DFT results

the reaction Ru(EtCp)* + H* → Ru* + EtCpH* on Ru(10-15) (EtCpH: 1-ethylcyclopentadiene) was studied in RPBE//rev-vdW-DF2 (remark: the saddle is only one stage's, and another may be higher; DFT didn't follow the whole path), where its activation barrier from the separately adsorbed reactants equals 1.79 eV. Within optB88-vdW//rev-vdW-DF2, the reaction Mo(CH2CHCH2)* + O* → Mo* + CH2CH(CH2)O* on Mo(110) (remark: the same calculation in rev-vdW-DF2 missed its lab check; only an estimate, as no saddle converged) is found to have an activation barrier from the separately adsorbed reactants of 2.01 eV.